Computed values

Within LAK on r2SCAN geometries, an O atom (bonded to 2 In and 2 Zn; 3.12 Å from the defect) at interstitial H (charge -1; as a hydroxyl; nearest metals In at 2.5 Å, Zn at 2.6 Å, In at 2.8 Å, Zn at 2.8 Å and Zn at 2.8 Å) in amorphous InGaZnO4 of low density (4.75 g/cm³) (remark: such values missed their lab check; a learned potential made the glass; metals trap two of the electrons, and in HSE06 such forms are almost never as stable as charge +1; includes a lasting rearrangement of the glass) is found to have a ¹⁷O quadrupolar coupling constant C_Q of 2.46 MHz.